First-principles data

compound, space group, system, method, remark, result, lab value
Ba3Ir4In4, I-42m, "neutral Ir-on-In antisite, 33-atom cell", r²SCAN, -, average outward displacement of the defect's nearest neighbors -0.119 Å; maximum change in position of a host atom 0.151 Å, -
CaSc2Pt3, P4/mmm, "Cd substitutional on Ca, substituted fraction x = 1/4", PBEsol, -, electronic DOS in a window of about ±0.4 eV centered on the Fermi energy 0.478 states/eV per atom, -
TaWS2Se2, R3m, -, TM, "doubtful: the average over energy may be far from the value at the Fermi level itself, and can even change the other way", electronic DOS in a window of about ±0.4 eV centered on the Fermi energy 0.358 states/eV per atom, -
Au3In3Sb(10-11) surface, R-3, 13.2 Å thick, HSE06, -, calculated band gap E_g 0.00 eV, -
V2Rh3, Immm, "(110) surface, 6.5 Å film", PBEsol, -, WF 4.92 eV, -
Au8CuIn2, Immm, "neutral native Cu interstitial, 33-atom cell, μ_i = μ_i(pure element)", PET-OMAD-S (machine-learned potential), -, E_f 0.10 eV, -
CaTi2In4, I4/mmm, -, PET-OMat-S (machine-learned potential), -, volume per atom 22.5 Å³/atom, -
Sc3RhAl3Si2, P-62m, -, vdW-DF-cx, -, electronic DOS in a window of about ±0.2 eV centered on the Fermi energy 0.347 states/eV per atom, -
orthorhombic silicon diselenide, -, "Ru substitutional on Si, substituted fraction x = 1/12", HSE06+D3(BJ), -, calculated maximum gap around the Fermi energy 1.464 eV; calculated highest occupied to lowest unoccupied eigenvalue gap 1.464 eV; M_tot per cell 2 μB; maximum spin magnetic moment on a single atom 1.196 μB, undoped SiSe2 (phase not stated): band gap 2.4 eV
Ta7Mo, R-3m, "neutral Ta vacancy (next to 3 Mo and 11 Ta), 32-atom cell, Mo-rich", HSE06, doubtful: it includes the strain energy of another functional's geometry, E_f 4.33 eV, -
Y5Ru4Ni, P4/mmm, "(110) surface, 9.5 Å film", r²SCAN, -, calculated band gap E_g 0.00 eV, -
NiCu3, P4/mmm, "Li substitutional on Cu (next to 8 Cu and 4 Ni), substituted fraction x = 1/24", r2SCAN+rVV10, -, electronic DOS in a window of about ±0.4 eV centered on the Fermi energy 0.694 states/eV per atom, -